reaction AlH(CH3)2* + ScCl3* → AlH(CH3)2Cl* + ScCl2* on the Al/Sc-terminated Al3Sc(111) surface; rev-vdW-DF2 (remark: the saddle has no imaginary mode on a rigid slab); stretched Sc-Cl bond length in the TS geometry (bond breaking) 4.03 angstrom; r(Al···Cl) of the newly forming bond in the transition structure 2.47 angstrom; net QTAIM charge on the adsorbate in the transition state -0.86 e; zero-point energy contribution to the forward activation barrier 0.01 eV